BLYP+U gives Pt_Cu in 2H-CuAlO₂ (1 out of 8) a net spin magnetisation per cell of 1.002 μ_B and a largest single-site spin moment (m_max) of 0.328 μ_B.
SevenNet-0 (machine-learned potential) gives the Pd-Au-Al compound Pd₂Au₂Al (I4/mmm) a polycrystalline shear modulus in the Voigt-Reuss-Hill approximation of 23.86 GPa, an E_VRH of 67.87 GPa, an elastic stiffness coefficient c11 of 158.7 GPa, an elastic stiffness coefficient c12 of 128.6 GPa, an elastic stiffness coefficient c13 of 146.6 GPa and an elastic stiffness coefficient c33 of 174.5 GPa.
LDA+U gives the (110) face of CmO₂ (Fm3̄m) (film thickness 9.5 Å) a magnetic moment per atom of 2.00 Bohr magnetons per atom.
DFT-HSE06 predicts that SnZnO2 (Pm) has a computed direct band gap of 2.192 eV.
DFT (LDA) predicts that Cs2CaSe2 (Ibam) has an electron effective mass of 0.29 mₑ.
DFT-PBEsol predicts that Ta_Nb (6-fold site) in Nb₂V₂C₃ (niobium vanadium carbide) (R3m) (1 out of 8) has a ΔE_sub of -0.13 eV.
DFT (LDA) predicts that the Mg-Zn compound Mg₅Zn₄ (I4/mmm) has a DOS within ~0.4 eV of EF of 0.357 states/eV per atom.
DFT-PBEsol predicts that Mn_Co (site 2 of 3) in Fe-Co-Pt compound FeCo₅Pt₆ (P4/mmm) (Mn doping level: 10%) has a DOS within ~0.4 eV of EF of 1.130 states/eV per atom, a spin polarisation near the Fermi level of -42.18 %, a net spin magnetisation per cell of 29.66 μ_B and a largest single-site spin moment (m_max) of 3.354 μ_B.
PET-OMat-S (machine-learned potential) gives Cd substituting for Al (3-fold site) in Mg3FeAl9Si5 (P-62m) (1 in 18) a ΔE_sub of 1.02 eV.
LAK gives the (010) face of Mg3 S2 Se1 (Cc) (film thickness 18.3 Å) a VBM depth below vacuum of 6.62 eV.
r2SCAN+D3(BJ)-ATM predicts that Bi2 O10 Se3 (C2/c) has a ΔEf of -1.04 eV atom⁻¹.
AM05 predicts that the Pt-Ni-Cu-Al compound PtNi₄CuAl₆ (P4mm) has a DOS within ~0.4 eV of EF of 0.352 states/eV per atom.
HSE12s gives neutral Vac_La (site 2 of 2) in C1 La6 O5 (C2/m) (periodic cell with 36 atoms) a DOS within ~0.4 eV of EF of 0.269 states/eV per atom.
DFT-HSE06 gives ScInCrWO8 (P3m1) (remark: doubtful: the cell and its end members may not have kept one structure) an alloy formation enthalpy from the P3̄m1 parent compounds ScInW₂O₈ and ScInCr₂O₈ of 6.856 meV/atom.
r2SCAN+D3(BJ)-ATM gives Sb_Hg (site 2 of 3) in Hg3 Se1 Te5 Zn3 (Pm) (1 out of 6) (remark: doubtful) a ΔE_sub of 1.95 eV.
DFT-PBEsol predicts that LaAlF₆ (lanthanum aluminum fluoride) (Fm3̄m) (remark: doubtful) has a hole conductivity effective mass (directional harmonic mean) of 5.639 mₑ.
DFT (LDA) gives Ag4Al7 (C2/m) a DOS within ~0.4 eV of EF of 0.316 states/eV per atom.
DFT-r2SCAN gives neutral Vac_Zn (site 4 of 4) in Cd2 S3 Se3 Zn4 (P3m1) (48 atoms per supercell, pure elements as reference) (remark: doubtful) an energy of formation of 3.53 eV.
DFT (LDA) predicts that a neutral H interstitial in BaAu2O2 (I41/amd) (30-atom cell) has a computed widest band gap in the vicinity of the Fermi level of 0.779 eV and a computed gap between the highest occupied and lowest unoccupied levels of 0.000 eV.
SCAN+rVV10 predicts that Pb8Mg2Te5SSe4 (Amm2) has a hole conductivity effective mass (directional harmonic mean) of 0.168 mₑ.
HSEsol gives the Mg-Sc-In compound MgSc₆In (P4/mmm) a DOS within ~0.4 eV of EF of 1.102 states/eV per atom.
HISS+SOC gives the (010) face of Br1 H1 Na2 O1 (P2₁/m) (film thickness 3.7 Å) an electron affinity of 1.77 eV.
DFT-HSE06 gives neutral Vac_Cu (site 2 of 3) in Ag-Cu compound Ag₄Cu₃ (I4mm) (periodic cell with 35 atoms) a DOS within ~0.4 eV of EF of 0.236 states/eV per atom.
DFT-PBEsol predicts that Sn_As (6-fold site) in Sr₂CdAs₂ (strontium cadmium arsenide) (Cmc2₁) (1 out of 12) (remark: doubtful: the moment doesn't fit the electron count, so bands are partly filled on this k-mesh) has a net spin magnetisation per cell of 0.667 μ_B and a largest single-site spin moment (m_max) of 0.143 μ_B.